DFT results

According to r²SCAN molecular dynamics, the recoil ejection of H from the surface of (100)-oriented Si (2×1 reconstruction, starting termination of one H per dimer atom, subsequent HF uptake of 0.8 nm⁻²) (H bonded to 1 surface Si atom and 0.01 Å lower than the highest atom, initial velocity along the outward normal, 1.18 nm² supercell, T = 0 K) (remark: not checked against measurements) has an estimated outward kinetic energy E_k retained by the hydrogen atom after ejection by a recoil of 3.705 eV of 0.09 eV and an estimated outward kinetic energy E_k retained by the hydrogen atom after ejection by a recoil of 5.208 eV of 1.64 eV.